DFT results

Within HSE06, Ba2V2Se2OF2 [I4/mmm] (remark: not the ground state) is found to have a theoretical Eg of 1.6 eV.
MgZn3S3Se [R3m] was studied in r2SCAN, where its lowest zone-center optical phonon frequency (negative if imaginary) equals 84.53 cm-1 and its c-axis phonon thermal conductivity κph at T = 300 K equals 14.49 W/(m·K).